compound, space group, system, theory, remark, result
In2SnS, I-42d, +0.75% biaxial strain in the (001) plane, r²SCAN, -, lowest Γ-point phonon frequency excluding acoustic modes (imaginary reported as negative) 43.00 cm⁻¹
BiFeB2O6, R-3, -, LDA, not the ground state, hole effective mass m_h* harmonically averaged over directions 1.192 m_0; highest spin magnetic moment among all atomic sites 4.175 μB
Zn3In, R-3m, -, r²SCAN, -, "average DOS within approximately ±0.2 eV of the Fermi level 0.290 states/eV per atom; Fermi-surface average of v_F 12.81 10⁵ m/s; Drude plasma energy ħω_p averaged over directions 10.10 eV; intraband plasma energy for polarisation parallel to the basal plane 10.78 eV; ħω_p,c 8.577 eV; orientationally averaged ρλ figure of merit 7.699 10⁻¹⁶ Ω m²"
SnGe, Pmna, -1% uniaxial strain along [010], GFN1-xTB (tight binding), -, total energy per atom referenced to zero strain 0.542 meV atom⁻¹; uniaxial stress (tension positive) -0.517 GPa